- Cu3Sc2InO6 (C2/m): optPBE-vdW (remark: doubtful) hole mass (harmonic mean over directions) 2.939 m_e
- Fe4Pt3Pd (P4/mmm), neutral Fe monovacancy, 32-atom supercell: PBEsol density of states within about 0.4 eV of the Fermi level 0.823 states/eV per atom, spin polarisation near the Fermi level -34.99 %, net spin moment of the cell 48.99 μB, largest spin moment on one atom 3.018 μB
- LaRh6Ge4 (P-6m2), neutral N at an interstitial site, 33-atom supercell, referenced to the pure elements: HSE06 (remark: doubtful: it includes the strain energy of another functional's geometry) formation energy 2.5 eV
- Ti6C3N2 (C2/m): PBEsol density of states within about 0.4 eV of the Fermi level 0.346 states/eV per atom
- ordered Mg0.5Cd0.125Zn0.375O (P1), neutral Zn monovacancy (site 2 of 3), 32-atom supercell: HSE06 (remark: doubtful: the moment doesn't fit the electron count, so bands are partly filled on this k-mesh) calculated widest gap near the Fermi level 1.475 eV, calculated gap between filled and empty levels 0.000 eV, net spin moment of the cell 1 μB, largest spin moment on one atom 0.425 μB
- B8 magnesium telluride, P dopant on a Mg site, 1 of 24 replaced: HSE06 (remark: doubtful: it includes the strain energy of another functional's geometry) substitution energy 4.4 eV
- (11-20)-oriented Fe2Co3Ni2 surface (R3m), 6.2 Å thin film: PBEsol surface energy 2.8 J/m²
- Sr2InSbO6 (C2/m): r2SCAN lattice constant a 9.904 Å, lattice constant b 5.730 Å, lattice constant c 5.787 Å